At the mBJ level, a neutral chlorine interstitial (Cl_i) in Na3InCl6 (No. 146) (30-atom host supercell) (remark: doubtful) shows a computed largest gap near EF of 3.066 eV.
At the DFT-PBEsol level, a (10-10) slab of CdZn2S3 (No. 157) (5.8 Å thick) shows a computed minimum direct energy gap of 2.307 eV.
At the TASK level, a neutral thorium vacancy (V_Th) in Na2ThAs2 (No. 164) (45-atom host supercell) shows a total spin moment ms of the cell of 4 μ_B and a maximum atom-resolved spin moment of 0.257 μ_B.
At the HSE12s level, a neutral gallium-on-zirconium antisite defect (Ga_Zr) in Zr4CuGa (No. 97) (24-atom host supercell) shows a DOS near EF (about ±0.4 eV) of 0.760 states/eV per atom.
According to HISS, a neutral In vacancy in ScIn2AlN4 (Amm2) (32-atom cell) has a computed largest gap near EF of 1.729 eV, a computed HOMO-LUMO gap of 1.729 eV, a total spin moment ms of the cell of 3 μ_B and a maximum atom-resolved spin moment of 0.732 μ_B.
At the DFT-r2SCAN level, Ti3Fe3AsP2 (No. 189) shows an atomic volume of 12.5 A^3/atom.
At the WC level, a (110) slab of CoNiAs (No. 216) (3.8 Å thick) shows a DOS near EF (about ±0.2 eV) of 1.135 states/eV per atom.
According to DFT-HSE06, an yttrium dopant on a calcium site (Y_Ca) in CaRuO3 (No. 182) (sublattice concentration 1/6) (remark: doubtful: the cells may differ in a second way, such as a distortion that only some of them made, so their differences needn't come from the stated change) has a DOS near EF (about ±0.4 eV) of 0.227 states/eV per atom.